{"formula": "(0001) surface of β-Si3N4 with NH2 and NH coverages of 6.0 and 6.0 nm⁻²", "case": "N atom (in C6H19HfN4; bonded to H, N and Hf; accepting an H bond from N) of the adsorbed product of the step N-Hf(NEtMe)3* + N2H4 → N-Hf(NEtMe)2(NHNH2)* + HNEtMe (earlier: Hf(NEtMe)4 binds at N-H and loses NEtMe as HNEtMe), coverage 0.67 × 10¹⁴ cm⁻²", "xc": "PBEsol ΔSCF on r2SCAN+rVV10 geometries", "remark": "its lab check passed, but had no case like this; the product may have lower forms", "core-level N 1s binding energy (from the vacuum level of the adsorbate-free surface, calibrated to one measured line) [eV]": 402.20, "core-level N 1s binding-energy shift (relative to the substrate's own line) [eV]": 1.65}